DFT results

LaMoP$_{3}$ [Ama2], at 1 GPa / SevenNet-0 (machine-learned potential) (remark: doubtful: it relaxed to a cell whose proportions differ from the given one's by over 8%) / volume per atom 23 A^3/atom
Cl$_{2}$Li$_{5}$N [R-3m] / PBEsol / volume per atom 13 A^3/atom
MgO$_{2}$Zn [Pmn2$_{1}$], +2% biaxial strain in the (001) plane / PET-OMAD-S (machine-learned potential) / volume per atom 12 A^3/atom
Ba3ZrTi2O9 [P4mm], -0.5% uniaxial strain along [001] / MACE-MPA-0+D3(BJ) (machine-learned potential) / volume per atom 14 A^3/atom